Calculated properties

- Ge₃Hf₃NiPt₂ (P3m1): DFT-HSE06 theoretical Eg (direct) 1.776 eV, orientationally averaged effective hole mass (harmonic average) 0.367 m_0
- Nb2Ti2BiSb (I4mm): DFT-HSE06 E_form -0.2 eV atom⁻¹
- zinc-blende CdSe (F-43m), +2.4% biaxial strain in the (110) plane: HSE12s theoretical energy gap 1.4 eV; vs measured: unstrained CdSe (sphalerite, F-43m): band gap 1.7 eV (300 K, direct)
- CaMg (Pm3̄m): DFT-r2SCAN (remark: doubtful) mean Fermi velocity ⟨vF⟩ 6.000 10⁵ m/s, VRH Poisson's ratio 0.242